Calculated properties

Within r2SCAN+D3(BJ)-ATM, a substitutional Ag impurity at the Pd site in PdCuZn2 (P4/mmm, No. 123) (1 in 8) is found to have a ΔE_sub of 1.31 eV.
A substitutional Ni impurity at the Co site (next to 4 Al, 4 Co and 4 W) in TiWCo3Al3 (P-4m2, No. 115) (1 in 12) was studied in HSE06 (remark: doubtful: it includes the strain energy of another functional's geometry), where its ΔE_sub equals -0.05 eV.
Mn substituting for Ge in WGe2 (I4/mmm) (1 in 18) was studied in PBEsol, where its ΔE_sub equals 0.91 eV.
Ge substituting for Ga in HfFeCoGa (F-43m) (1 in 8) was studied in r2SCAN+rVV10+SOC (remark: doubtful: it includes the strain energy of another functional's geometry), where its ΔE_sub equals 0.27 eV.
Within HSE06, a substitutional Ta impurity at the Hf site (6-fold site) in Hf3Ge2 (P4/mbm, No. 127) (1 in 18) (remark: doubtful: it includes the strain energy of another functional's geometry) is found to have a ΔE_sub of 0.62 eV.
A substitutional Sr impurity at the Ba site (6-fold site) in Ba2Ca2PBiO (I4mm, No. 107) (1 in 10) was studied in r2SCAN+SOC (remark: doubtful: it includes the strain energy of another functional's geometry), where its ΔE_sub equals 0.00 eV.
Mn substituting for Nb (5-fold site) in gamma-Nb4N3 (I4/mmm) (1 in 20) was studied in PBEsol, where its ΔE_sub equals 1.98 eV.
A substitutional Mn impurity at the Ti site in TiIrSi (P31m, No. 157) (1 in 9) was studied in PBEsol, where its ΔE_sub equals 1.74 eV.
Within r2SCAN+rVV10, a substitutional Fe impurity at the Ni site in nickel monosilicide (Pmmn, No. 59) (1 in 16) (remark: doubtful: it includes the strain energy of another functional's geometry) is found to have a ΔE_sub of 0.47 eV.
A substitutional Zr impurity at the Nb site (next to 12 Cr, 3 Nb and 1 W) in Nb3WCr8 (P3m1, No. 156) (1 in 9) was studied in r2SCAN+rVV10 (remark: doubtful: it includes the strain energy of another functional's geometry), where its ΔE_sub equals 0.05 eV.
Within HSE06, Ga substituting for In in Zr2AgIn (I4/mmm) (1 in 8) is found to have a ΔE_sub of -0.35 eV.
Within HSE06, a substitutional Sn impurity at the Ga site (6-fold site) in Y3Cu2Ga9 (C2/m, No. 12) (1 in 18) is found to have a ΔE_sub of 0.52 eV.
A substitutional In impurity at the Ti site in L12 TiPt3 (Pm-3m, No. 221) (1 in 8) was studied in PBEsol (remark: doubtful), where its ΔE_sub equals 1.36 eV.
Within WC, a substitutional Al impurity at the Sn site in Ba3LaSn2O9 (P-3m1, No. 164) (1 in 4) (remark: doubtful: it includes the strain energy of another functional's geometry) is found to have a ΔE_sub of -1.78 eV.
Within r2SCAN, a substitutional Ga impurity at the In site in Hf6RuIn2 (P-62m, No. 189) (1 in 6) is found to have a ΔE_sub of -0.54 eV.
A substitutional Zn impurity at the Al site in ordered In0.75Al0.25As0.5Sb0.5 (C2, No. 5) (1 in 5) was studied in HSE06, where its ΔE_sub equals 0.92 eV.
A substitutional Ga impurity at the B site in Pt3B (P2221, No. 17) (1 in 8) was studied in r2SCAN, where its ΔE_sub equals 0.80 eV.
A substitutional Bi impurity at the Pd site (11-fold site) in Pd2Ge (P31m, No. 157) (1 in 18) was studied in PBEsol, where its ΔE_sub equals 1.88 eV.
Ba substituting for Fr (next to 3 Cl and 3 H) in Fr3HCl2 (P-3m1) (1 in 12) was studied in r2SCAN (remark: doubtful: the cell, or its vacuum, may be too small for this result), where its ΔE_sub equals 0.08 eV.
Within r2SCAN+D3(BJ), a substitutional Lu impurity at the Sc site in Sc2Pt5Ge (Pbam, No. 55) (1 in 8) is found to have a ΔE_sub of 0.11 eV.
Within HSE06+D3(BJ), a substitutional Pb impurity at the Sn site (site 2 of 3) in VSn3S6Se2 (P2/m, No. 10) (1 in 6) (remark: doubtful: it includes the strain energy of another functional's geometry) is found to have a ΔE_sub of 1.30 eV.
Within SG4, a substitutional Sb impurity at the Au site in Ti3AuH3 (Pm-3n, No. 223) (1 in 4) is found to have a ΔE_sub of -0.16 eV.
Within PBEsol, a substitutional Mg impurity at the Au site in KAuSe (Cmcm, No. 63) (1 in 8) is found to have a ΔE_sub of -0.05 eV.
Within r2SCAN, a substitutional Bi impurity at the Mg site in MgLaNO (Pca21, No. 29) (1 in 8) is found to have a ΔE_sub of 5.57 eV.
A substitutional Cd impurity at the In site (site 1 of 4) in ordered In0.5Ga0.5P0.875As0.125 (Cm, No. 8) (1 in 12) was studied in r2SCAN, where its ΔE_sub equals 1.11 eV.
Ta substituting for Ti in TiMo4 (R-3m) (1 in 7) was studied in r2SCAN, where its ΔE_sub equals 0.10 eV.
Within PET-OMat-S (machine-learned potential), Mg substituting for In in Ca2Zn2In (P4/mbm) (1 in 6) is found to have a ΔE_sub of 0.47 eV.
Within PBEsol, a substitutional Mo impurity at the Sn site in LiNbO3-type zinc tin trioxide (R3c, No. 161) (1 in 8) is found to have a ΔE_sub of 0.38 eV.
Au substituting for Te in alpha-TeO2 (P41212) (1 in 8) was studied in PBEsol, where its ΔE_sub equals 4.03 eV.
Within MACE-MPA-0 (machine-learned potential), a substitutional Br impurity at the Cl site in SrO6Cl2 (Fdd2, No. 43) (1 in 8) is found to have a ΔE_sub of 0.30 eV.
A substitutional Fe impurity at the Ir site in LaIrNi2 (R3m, No. 160) (1 in 8) was studied in SOGGA (remark: doubtful: it includes the strain energy of another functional's geometry), where its ΔE_sub equals 0.90 eV.
Within r2SCAN+SOC, a substitutional Li impurity at the Pd site (14-fold site) in Mg2Pd5P2 (P4/mmm, No. 123) (1 in 20) (remark: doubtful: it includes the strain energy of another functional's geometry) is found to have a ΔE_sub of 0.31 eV.